Calculated properties

ZrPtGe(001) (Pnma), film thickness 15.3 Å
functional: PBEsol
near-Fermi-level density of states (DOS, window half-width ≈ 0.2 eV): 0.480 states/eV per atom

Hf3ZrFe4(110) (P4/mmm), film thickness 8.8 Å
functional: PBEsol
remark: doubtful
near-Fermi-level density of states (DOS, window half-width ≈ 0.2 eV): 0.954 states/eV per atom

Rh8Pt, (110)-oriented film, approx. thickness: 11 Å, orientation: {100} (parent cubic basis), substitution: Au for outermost Rh
functional: EV93
near-Fermi-level density of states (DOS, window half-width ≈ 0.2 eV): 1.191 states/eV per atom

Ge3O4, (010)-oriented film, thickness of about 12 Å, with substitution of the outermost O by Se
functional: optPBE-vdW
near-Fermi-level density of states (DOS, window half-width ≈ 0.2 eV): 0.075 states/eV per atom

HoAu2In (Fm-3m)
functional: HSEsol
near-Fermi-level density of states (DOS, window half-width ≈ 0.2 eV): 1.276 states/eV per atom
spin polarisation in the vicinity of the Fermi level: -69.11 %
largest atomic spin magnetic moment: 3.355 μB

Sc3Pd2Zn (P4/mmm)
functional: r2SCAN+SOC
near-Fermi-level density of states (DOS, window half-width ≈ 0.2 eV): 0.588 states/eV per atom

LaMnTiGe2(100) (I-4m2), film thickness 4.1 Å
functional: PBEsol
remark: doubtful
near-Fermi-level density of states (DOS, window half-width ≈ 0.2 eV): 0.918 states/eV per atom
spin polarisation in the vicinity of the Fermi level: -27.19 %
largest atomic spin magnetic moment: 2.233 μB

Ta2WC3(001) (I4/mmm), film thickness 6.6 Å
functional: PBEsol
near-Fermi-level density of states (DOS, window half-width ≈ 0.2 eV): 0.447 states/eV per atom

MgPdAu6 (Fmmm), (110) surface, 7.0 Å film
functional: r²SCAN
near-Fermi-level density of states (DOS, window half-width ≈ 0.2 eV): 0.363 states/eV per atom

TaNbW4(10-10) (P-3m1), film thickness 11.7 Å
functional: HSE06
remark: doubtful
near-Fermi-level density of states (DOS, window half-width ≈ 0.2 eV): 0.541 states/eV per atom

Hf4TiC5, (100) film, about 7 Å thick ({310} on the underlying cubic axes)
functional: SOGGA
near-Fermi-level density of states (DOS, window half-width ≈ 0.2 eV): 0.124 states/eV per atom

Sn3Si6C(100) (Imm2), film thickness 7.8 Å
functional: PBEsol
near-Fermi-level density of states (DOS, window half-width ≈ 0.2 eV): 0.223 states/eV per atom

Ag2Cu3(001) (I4/mmm), film thickness 8.7 Å
functional: PBEsol
near-Fermi-level density of states (DOS, window half-width ≈ 0.2 eV): 0.304 states/eV per atom

V2TiO5(001) (Cmcm), film thickness 14.6 Å
functional: PBEsol
near-Fermi-level density of states (DOS, window half-width ≈ 0.2 eV): 0.727 states/eV per atom
spin polarisation in the vicinity of the Fermi level: 99.38 %

gadolinium monosilicide(010) (Pnma), film thickness 7.7 Å
functional: HSE06
near-Fermi-level density of states (DOS, window half-width ≈ 0.2 eV): 0.283 states/eV per atom
spin polarisation in the vicinity of the Fermi level: 61.91 %
largest atomic spin magnetic moment: 7.312 μB

La3Pt2Si4 (C2/m)
functional: r2SCAN+SOC
near-Fermi-level density of states (DOS, window half-width ≈ 0.2 eV): 0.506 states/eV per atom

Au2GaTe3(010) (Cc), film thickness 13.1 Å
functional: r2SCAN+SOC
near-Fermi-level density of states (DOS, window half-width ≈ 0.2 eV): 0.485 states/eV per atom

HfZrGe2 (Pmc21)
functional: v2-sregTM
near-Fermi-level density of states (DOS, window half-width ≈ 0.2 eV): 0.210 states/eV per atom

ScPt2Si(010) (Cmcm), film thickness 14.6 Å
functional: r²SCAN
near-Fermi-level density of states (DOS, window half-width ≈ 0.2 eV): 0.266 states/eV per atom

Ir2Ni (I4/mmm)
functional: PBEsol
near-Fermi-level density of states (DOS, window half-width ≈ 0.2 eV): 1.276 states/eV per atom
Fermi velocity averaged over the Fermi surface: 4.027 10⁵ m/s

LaZrTe3 (C2/m)
functional: N12
near-Fermi-level density of states (DOS, window half-width ≈ 0.2 eV): 0.688 states/eV per atom

Ru2Co3(110) (Immm), film thickness 8.4 Å
functional: PBEsol
near-Fermi-level density of states (DOS, window half-width ≈ 0.2 eV): 1.371 states/eV per atom
spin polarisation in the vicinity of the Fermi level: -28.93 %
largest atomic spin magnetic moment: 1.662 μB

Rh3Sn (I4/mmm), (100) surface, 5.9 Å film
functional: SCAN+rVV10
near-Fermi-level density of states (DOS, window half-width ≈ 0.2 eV): 0.950 states/eV per atom

Mg3ZnAl(110) (C2/m), film thickness 8.3 Å
functional: LDA
near-Fermi-level density of states (DOS, window half-width ≈ 0.2 eV): 0.459 states/eV per atom

Hf6Zn7(10-11) (R-3m), film thickness 4.4 Å
functional: PBEsol
near-Fermi-level density of states (DOS, window half-width ≈ 0.2 eV): 0.898 states/eV per atom

FePt3Ga(100) (C2/c), film thickness 6.5 Å
functional: PBEsol
near-Fermi-level density of states (DOS, window half-width ≈ 0.2 eV): 0.637 states/eV per atom
largest atomic spin magnetic moment: 3.181 μB

LaZr2Ir2(100) (I4/mmm), film thickness 4.5 Å
functional: r2SCAN+SOC
near-Fermi-level density of states (DOS, window half-width ≈ 0.2 eV): 0.979 states/eV per atom

Ag4Sn (I4/m), (101) surface, 3.5 Å film
functional: r²SCAN
near-Fermi-level density of states (DOS, window half-width ≈ 0.2 eV): 0.355 states/eV per atom

Fe3Al2Ge(10-10) (P63/mmc), film thickness 12.6 Å
functional: r²SCAN
near-Fermi-level density of states (DOS, window half-width ≈ 0.2 eV): 0.477 states/eV per atom
spin polarisation in the vicinity of the Fermi level: -24.04 %
largest atomic spin magnetic moment: 2.721 μB

Cu6Al (R-3m), (11-20) surface, 6.5 Å film
functional: r2SCAN+D3(BJ)-ATM
remark: doubtful
near-Fermi-level density of states (DOS, window half-width ≈ 0.2 eV): 0.191 states/eV per atom

ZrMnGe(010) (Pnma), film thickness 5.6 Å
functional: SCAN+rVV10
near-Fermi-level density of states (DOS, window half-width ≈ 0.2 eV): 0.723 states/eV per atom
spin polarisation in the vicinity of the Fermi level: 8.02 %
largest atomic spin magnetic moment: 3.771 μB

Sr2In3Bi2(100) (C2/m), film thickness 16.8 Å
functional: HSE06
near-Fermi-level density of states (DOS, window half-width ≈ 0.2 eV): 0.351 states/eV per atom